Formula, Space group, Method, D(EF) [per eV per atom]
Mn3Pd12Al, P4/mmm, DFT (r2SCAN), 0.86
orthorhombic V3Rh2Ir, Cmmm, DFT (r2SCAN), 0.85
monoclinic La3Au8Al3, C2/m, DFT (r2SCAN), 0.48
orthorhombic Ta3Nb4Au, Pmmm, DFT (r2SCAN), 0.94
orthorhombic ZrTi4In, Cmmm, DFT (r2SCAN), 0.92
orthorhombic Fe2IrCu, Cmmm, DFT (r2SCAN), 0.51
orthorhombic AgRhO3, Pmma, DFT (r2SCAN), 0.57
La3Ga, P21/m, DFT (r2SCAN), 0.93